formula & space group & case & method & remark & result \\
\hline
TaNbAsP & Imm2 & +1.5% biaxial strain in the (001) plane, other dimensions held & DFT-PBEsol & - & average Fermi velocity 3.406 10⁵ m/s \\
cubic NbN & - & - & DFT-PBE & doubtful & average Fermi velocity 8.410 10⁵ m/s \\
CaHoPd2 & Fm-3m & - & rSCAN & not the ground state & average Fermi velocity 0.484 10⁵ m/s; spin polarization ratio near the Fermi energy -93.70 %; max. atomic spin moment m$_s$ 3.629 μB \\
cubic ordered Cs$_{0.25}$K$_{0.75}$ & No. 225 & - & DFT-PBE & doubtful & average Fermi velocity 5.246 10⁵ m/s \\
TaCrC2 & R-3m & on the lattice of TaWC2 & DFT (LDA) & - & average Fermi velocity 2.921 10⁵ m/s; spin polarization ratio near the Fermi energy 39.62 %; max. atomic spin moment m$_s$ 1.621 μB \\
trigonal NiAl$_2$ & No. 164 & (0001) biaxial strain, ε = +0.5% & DFT-r2SCAN & doubtful & average Fermi velocity 6.088 10⁵ m/s \\
trigonal ordered In$_{0.5}$Ga$_{0.5}$P$_{0.5}$Sb$_{0.5}$ & No. 156 & - & WC & doubtful & average Fermi velocity 3.653 10⁵ m/s \\
trigonal InGaNSb & No. 156 & (0001) biaxial strain, ε = -2% & DFT (LDA) & doubtful & average Fermi velocity 4.610 10⁵ m/s; total energy per atom referenced to zero strain 7.833 meV/atom \\
rhombohedral Zr$_2$CN & No. 166 & - & LDA (VWN) & - & average Fermi velocity 8.186 10⁵ m/s \\
rhombohedral PbCdTe$_2$ & No. 166 & (0001) biaxial strain, ε = -0.75% & DFT (LDA) & - & average Fermi velocity 5.236 10⁵ m/s; total energy per atom referenced to zero strain 0.845 meV/atom; average in-plane stress (tensile positive) -0.555 GPa \\
trigonal PtAl$_2$ & No. 164 & - & revPBE & doubtful & average Fermi velocity 7.069 10⁵ m/s \\
CuI2 & P4/mmm & - & PBE+D3(BJ) & - & average Fermi velocity 5.764 10⁵ m/s; elastic stiffness constant C$_{11}$ 89.25 GPa; elastic stiffness constant C$_{12}$ 36.88 GPa; elastic stiffness constant C$_{13}$ -0.61 GPa; elastic stiffness constant C$_{33}$ 16.45 GPa; elastic stiffness constant C$_{44}$ -2.28 GPa \\